DFT results

the reaction CHCC(CH)CHC* → CHCCHC* + CHC* on Ru(10-15) / r2SCAN+rVV10//rev-vdW-DF2 (remark: the same calculation in rev-vdW-DF2 missed its lab check) / activation barrier from the adsorbed reactant: 0.41 eV
elementary step cyclo[C(CCH)CHCHCHCHCH]* → cyclo[C(CCH)CCHCHCHCH]* + H* on the Mo(110) surface / optB88-vdW//rev-vdW-DF2 (remark: the same calculation in rev-vdW-DF2 missed its lab check) / activation barrier from the adsorbed reactant: 1.07 eV / energy of the transition state relative to the gas-phase reactant: -4.13 eV